An ordered monolayer of the thiol C11H24OS (R-SH → RS* + ½ H2, R = 11-hydroxyundecyl) on pristine Cu(111) (molecules packed at 5.21 per nm², 2 to a cell) was studied in optB88-vdW on rev-vdW-DF2 geometries (remark: not checked against measurements; without the metal adatoms that real thiolates bind), where its reaction energy per molecule (from the uncoated surface and the gas, negative if favourable) equals -2.48 eV.